Computed values

Compound, Symmetry, Case, experiment, Functional, Remark, Result
chalcopyrite CuGaSe2, I-42d, "(110) surface, 8.1 Å film", "bulk CuGaSe2 (chalcopyrite, I-42d): band gap = 1.63 eV (298 K)", PBE+D3, -, calculated energy gap 1.0 eV
ordered Hg₀.₈Cd₀.₂Se₀.₂Te₀.₈ (11-20), R3m, 6.8-Å-thick slab, -, r2SCAN+rVV10, doubtful: it includes the strain energy of another functional's geometry, surface formation energy 0.3 J m⁻²
CdZnS2, -, "(11-20) film, about 8 Å thick (on the ordered crystal's own axes), with O for the outermost S", -, HSE06@PBE, -, VBM depth below vacuum 6.8 eV
Ga₂AlAs₃ (11-20), P3m1, 8.0-Å-thick slab, -, PBE+D3(BJ), -, VBM depth below vacuum 5.1 eV
hafnium dioxide, -, "(010) thin film, roughly 8 Å in thickness, outermost Hf sites occupied by Zr", -, GGA-PBE, -, VBM depth below vacuum 3.5 eV
SnPtSe₃S, -, nanosheet, -, GGA-PBEsol, -, enthalpy of formation -0.4 eV/atom
zinc-blende cadmium(II) selenide (110), F-43m, 13.2-Å-thick slab, "CdSe (wurtzite, P63mc): ionisation energy = 6.62 eV ((110) face, photothreshold)", WC, -, VBM depth below vacuum 5.7 eV
SnSeS (110), Imma, 13.5-Å-thick slab, -, GGA-PBE, -, VBM depth below vacuum 5.8 eV
calcite-type aluminium orthoborate, -, "substitutional Ge impurity at the B site, on 1 of 8 sublattice sites", -, AM05, -, total spin moment per cell 1 μ_B; largest local magnetic moment (spin contribution) 0.139 μ_B
elemental silver, -, "(0001) thin film, roughly 14 Å in thickness, outermost Ag sites occupied by Fe", -, DFT-LDA, doubtful, magnetization M 1.0 μ_B/atom
ordered K₀.₅Na₀.₅SbO₃, R3, "neutral Na vacancy, 40 atoms/cell", -, GGA-PBE, -, total spin moment per cell 1 μ_B; largest local magnetic moment (spin contribution) 0.057 μ_B
SnPb₃Se₂Te₂, I4/mmm, -, -, DFT-LDA, doubtful, isotropic shear modulus μ (Hill approximation) 30.96 GPa; polycrystalline Young's modulus (Hill) 77.99 GPa; polycrystalline Poisson's ratio ν (Hill average) 0.260; polycrystalline P-wave velocity 3.420 km s⁻¹; aggregate shear-wave velocity VS 1.948 km s⁻¹; Debye temperature from elastic constants 209.0 K
ordered Ga₀.₈Al₀.₂Sb (11-20), R3m, 8.8-Å-thick slab, -, PBEsol+D3, doubtful: it includes the strain energy of another functional's geometry, surface formation energy 0.7 J m⁻²
RuNiAl₂ (110), P4/mmm, 4.2-Å-thick slab, -, r²SCAN, -, workfunction 4.8 eV
TiCuAl₄ (010), Amm2, 5.9-Å-thick slab, -, GGA-PBE, -, surface formation energy 1.5 J m⁻²
InGaNAs, R3m, "(11-20) surface, 5.6 Å film", -, PBE+D3, -, electron affinity (EA) 4.5 eV